Computed values

| compound | symmetry | case | method | remark | result |
|---|---|---|---|---|---|
| trigonal Ta2C | P-3m1, no. 164 | substitutional copper impurity at the tantalum site | PBEsol on r²SCAN geometries | not checked against measurements | Cu impurity formation energy, referenced to bulk Cu and bulk Ta 3.48 eV |
| cubic CoSi2 | Fm-3m, no. 225 | substitutional ruthenium impurity at the cobalt site, Δμi ≤ 0 and vacancy E_f ≥ 0 as the only bounds on the rich limits, no limits from other compounds | RPBE on r²SCAN geometries | not checked against measurements | dissolution energy of Ru from bulk Ru (Co-rich) 0.75 eV; dissolution energy of Ru from bulk Ru (Si-rich) -0.49 eV |
| an extra Si atom in amorphous Ti38B25N37 | - | relaxed from the largest voids, mean over sites | r²SCAN | not checked against measurements; a learned potential made the glass | formation energy in the Si-rich limit (bulk Si reference) 0.92 eV |
| hexagonal Os | P6_3/mmc, no. 194 | substitutional cobalt | r²SCAN | not checked against measurements | Co defect formation energy (reference: elemental bulk Co) 0.72 eV |
| tetragonal MoSi2 | I4/mmm, no. 139 | substitutional tantalum impurity at the silicon site | optB86b-vdW on r²SCAN geometries | not checked against measurements; may not be converged with the cell's size | Ta impurity formation energy, referenced to bulk Ta and bulk Si 2.24 eV |
| Nb2N | P-31m | Al on N's site, the lowest of the inequivalent sites | RPBE on r²SCAN geometries | not checked against measurements | E_sol(Al) vs. bulk Al and N2 5.87 eV |
| amorphous Si2N2O with one added Cu atom | - | q = +2, EF = Eg/2 above the VBM, average of the lowest-energy sites of all cells | r²SCAN | not checked against measurements; a learned potential made the glass; the guest binds to a flaw of the glass in some cells; the glass settled further in some cells | formation energy in the Cu-rich limit (bulk Cu reference) 4.14 eV; formation energy with μ_Cu set to the energy of an isolated Cu atom 0.24 eV |
| extra Ga atom in H-free amorphous silicon oxycarbide with 9% C | - | charge state 0, averaged over the lowest-energy site in each cell | HSE06 on r²SCAN geometries | not checked against measurements; the glass is a bond-switching model | formation energy with μ_Ga set to the energy of an isolated Ga atom -1.05 eV |
| amorphous silicon oxycarbide with 9% C and no H (modelled as Si42C10O64) | - | one NO molecule, at one cell's lowest site, centred 3.04 Å from the nearest atom of the undisturbed glass, closest contact N to O 2.99 Å | r²SCAN on r²SCAN+rVV10 geometries | not checked against measurements; the glass is a bond-switching model; the search can miss sites where the gas takes an electron or reacts | gas insertion energy E_ins (w.r.t. the free gas, negative for binding) -0.14 eV |
| amorphous Ti37Al27C36 with one added Rh atom | - | atom relaxed after insertion at the largest voids, unweighted mean over sites | RPBE on r²SCAN geometries | not checked against measurements; a learned potential made the glass | formation energy in the Rh-rich limit (bulk Rh reference) -1.31 eV |
| hexagonal HfB2 | P6/mmm, no. 191 | substitutional ruthenium impurity at the boron site, Δμi ≤ 0 and vacancy E_f ≥ 0 as the only bounds on the rich limits, no limits from other compounds | PBEsol on r²SCAN geometries | not checked against measurements; may not be converged with the cell's size | dissolution energy of Ru from bulk Ru (Hf-rich) 4.67 eV; dissolution energy of Ru from bulk Ru (B-rich) 6.29 eV |
| vitreous Si2N2O | - | one H2 molecule, most stable site in a single supercell, center 2.7 Å from the nearest unperturbed host atom, shortest guest–host distance d(H–N) = 2.36 Å | r²SCAN on r²SCAN+rVV10 geometries | not checked against measurements; a learned potential made the glass | gas insertion energy E_ins (w.r.t. the free gas, negative for binding) 0.05 eV |